Computed values

HISS run on one Cl atom replacing one O atom in amorphous In-Zn oxide (In:Zn atomic ratio 1:1), mean over sites, Fermi level at the conduction band minimum, against ½Cl2 and ½O2 (remark: a learned potential made the glass; not checked against measurements; the sites that gave a value needn't be typical; some sites trap no further electrons; some of its traps are shallow in r2SCAN, and may ionise in a larger cell) finished: formation energy (charge -1) = 3.19 eV
HSE06 on r2SCAN+rVV10 geometries run on (110)-oriented SrTiO3/CaHfO3 perovskite superlattice, 1 and 1 cation planes in turn, stress-free, space group Ccc2 (remark: not checked against measurements) finished: theoretical band gap = 4.73 eV